With r²SCAN, we obtain for CrCoRh2 (Pmmm) a mean Bader basin volume (Cr) of 9.9 Å³, a mean Bader basin volume (Co) of 10.7 Å³ and a mean Bader basin volume (Rh) of 15.9 Å³.
With r²SCAN, we obtain for NbSb (P213) a mean Bader basin volume (Nb) of 16.5 Å³ and a mean Bader basin volume (Sb) of 23.7 Å³.
With r2SCAN+rVV10, we obtain for ordered Sr3Sb1.5As0.5 (P21/c, #14) a mean Bader basin volume (Sr) of 23.9 Å³, a mean Bader basin volume (Sb) of 66.2 Å³ and a mean Bader basin volume (As) of 50.7 Å³.
With r²SCAN, we obtain for RbBaPaO4 (I4mm, #107) a mean Bader basin volume (Rb) of 25.0 Å³, a mean Bader basin volume (Ba) of 26.8 Å³, a mean Bader basin volume (Pa) of 15.5 Å³ and a mean Bader basin volume (O) of 16.7 Å³.
With r2SCAN+rVV10, we obtain for hexagonal Sb2Te (P-3m1) a mean Bader basin volume (Sb) of 29.9 Å³ and a mean Bader basin volume (Te) of 35.6 Å³.
With r²SCAN, we obtain for BaPd3Ga (Cm, #8) a mean Bader basin volume (Ba) of 24.4 Å³, a mean Bader basin volume (Pd) of 21.1 Å³ and a mean Bader basin volume (Ga) of 15.0 Å³.
With r2SCAN+rVV10, we obtain for C20H14O2 (P-1, #2) a mean Bader basin volume (C) of 10.5 Å³, a mean Bader basin volume (H) of 6.3 Å³ and a mean Bader basin volume (O) of 17.7 Å³.
Calculations on Ca5Au3 (I4/mcm, #140) with r²SCAN yield a mean Bader basin volume (Ca) of 16.8 Å³ and a mean Bader basin volume (Au) of 45.3 Å³.
Calculations on TeS7Br2 (Pnma, #62) with r2SCAN+rVV10 yield a mean Bader basin volume (Te) of 25.6 Å³, a mean Bader basin volume (S) of 25.8 Å³ and a mean Bader basin volume (Br) of 34.7 Å³.
With r²SCAN, we obtain for La4C5Cl2 (C2/m) a mean Bader basin volume (La) of 21.7 Å³, a mean Bader basin volume (C) of 15.3 Å³ and a mean Bader basin volume (Cl) of 31.9 Å³.
With r²SCAN, we obtain for Sc5Re8Si12 (Amm2) a mean Bader basin volume (Sc) of 10.2 Å³, a mean Bader basin volume (Re) of 19.1 Å³ and a mean Bader basin volume (Si) of 14.0 Å³.
Calculations on Ag4Zn (R-3m, #166) with r²SCAN yield a mean Bader basin volume (Ag) of 17.3 Å³ and a mean Bader basin volume (Zn) of 14.2 Å³.
Calculations on Y4Au3Zn (Pmm2) with r²SCAN yield a mean Bader basin volume (Y) of 16.7 Å³, a mean Bader basin volume (Au) of 32.0 Å³ and a mean Bader basin volume (Zn) of 27.0 Å³.
Calculations on GaZrTe (P4/nmm, #129) with r²SCAN yield a mean Bader basin volume (Ga) of 20.6 Å³, a mean Bader basin volume (Zr) of 15.4 Å³ and a mean Bader basin volume (Te) of 30.0 Å³.
Calculations on Sr3Ga2Sn3 (Cmcm) with r²SCAN yield a mean Bader basin volume (Sr) of 21.7 Å³, a mean Bader basin volume (Ga) of 26.0 Å³ and a mean Bader basin volume (Sn) of 39.0 Å³.
With r²SCAN, we obtain for Sc2ZnSb (Amm2) a mean Bader basin volume (Sc) of 13.1 Å³, a mean Bader basin volume (Zn) of 25.7 Å³ and a mean Bader basin volume (Sb) of 34.2 Å³.
Calculations on Y3Cu2In9 (Immm) with r²SCAN yield a mean Bader basin volume (Y) of 18.4 Å³, a mean Bader basin volume (Cu) of 17.7 Å³ and a mean Bader basin volume (In) of 25.8 Å³.
Calculations on PtN2 (Pa-3) with r²SCAN yield a mean Bader basin volume (Pt) of 12.6 Å³ and a mean Bader basin volume (N) of 7.7 Å³.
With r²SCAN, we obtain for TlPm(SeO4)2 (C2/m, #12) a mean Bader basin volume (Tl) of 32.0 Å³, a mean Bader basin volume (Pm) of 16.6 Å³, a mean Bader basin volume (Se) of 8.6 Å³ and a mean Bader basin volume (O) of 18.4 Å³.
Calculations on C24H24MnN6O10 (P-1, #2) with r2SCAN+rVV10 yield a mean Bader basin volume (N) of 11.3 Å³, a mean Bader basin volume (H) of 5.0 Å³, a mean Bader basin volume (Mn) of 10.5 Å³, a mean Bader basin volume (C) of 10.3 Å³ and a mean Bader basin volume (O) of 15.3 Å³.
With r²SCAN, we obtain for AgTiMoO6 (P1, #1) a mean Bader basin volume (Ag) of 15.3 Å³, a mean Bader basin volume (Ti) of 7.0 Å³, a mean Bader basin volume (Mo) of 8.7 Å³ and a mean Bader basin volume (O) of 12.9 Å³.
Calculations on Tl4HgBr6 (P4/mnc) with r2SCAN+rVV10 yield a mean Bader basin volume (Tl) of 29.3 Å³, a mean Bader basin volume (Hg) of 21.5 Å³ and a mean Bader basin volume (Br) of 33.7 Å³.
With r²SCAN, we obtain for Rh5Sn (C2/m, #12) a mean Bader basin volume (Rh) of 14.8 Å³ and a mean Bader basin volume (Sn) of 14.1 Å³.
With r²SCAN, we obtain for AmCm3Zr4O14 (R-3m) a mean Bader basin volume (Am) of 17.6 Å³, a mean Bader basin volume (Cm) of 17.1 Å³, a mean Bader basin volume (Zr) of 10.1 Å³ and a mean Bader basin volume (O) of 13.9 Å³.
Calculations on Sc2NiAuC (P4/mmm) with r²SCAN yield a mean Bader basin volume (Sc) of 10.4 Å³, a mean Bader basin volume (Ni) of 14.4 Å³, a mean Bader basin volume (Au) of 28.6 Å³ and a mean Bader basin volume (C) of 12.8 Å³.
Calculations on Mg6Pd3Ga (Cmc21, #36) with r²SCAN yield a mean Bader basin volume (Mg) of 7.1 Å³, a mean Bader basin volume (Pd) of 34.9 Å³ and a mean Bader basin volume (Ga) of 31.6 Å³.
With r²SCAN, we obtain for MgSc2HfS6 (R3) a mean Bader basin volume (Mg) of 5.8 Å³, a mean Bader basin volume (Sc) of 10.2 Å³, a mean Bader basin volume (Hf) of 12.3 Å³ and a mean Bader basin volume (S) of 28.6 Å³.
With r²SCAN, we obtain for CeGeOSe2 (P21/m, #11) a mean Bader basin volume (Ce) of 17.5 Å³, a mean Bader basin volume (Ge) of 17.2 Å³, a mean Bader basin volume (O) of 11.6 Å³ and a mean Bader basin volume (Se) of 28.3 Å³.
Calculations on FrTa(AsO4)2 (C2/m) with r²SCAN yield a mean Bader basin volume (Fr) of 42.1 Å³, a mean Bader basin volume (Ta) of 8.9 Å³, a mean Bader basin volume (As) of 8.1 Å³ and a mean Bader basin volume (O) of 17.2 Å³.
With r²SCAN, we obtain for DyCu2Si2 (I4/mmm) a mean Bader basin volume (Dy) of 15.9 Å³, a mean Bader basin volume (Cu) of 13.8 Å³ and a mean Bader basin volume (Si) of 17.0 Å³.
Calculations on HfAuZn2 (P4/mmm, #123) with r²SCAN yield a mean Bader basin volume (Hf) of 14.1 Å³, a mean Bader basin volume (Au) of 23.2 Å³ and a mean Bader basin volume (Zn) of 15.2 Å³.
Calculations on K2MgPuS4 (P2/m, #10) with r²SCAN yield a mean Bader basin volume (K) of 20.9 Å³, a mean Bader basin volume (Mg) of 6.2 Å³, a mean Bader basin volume (Pu) of 18.8 Å³ and a mean Bader basin volume (S) of 32.8 Å³.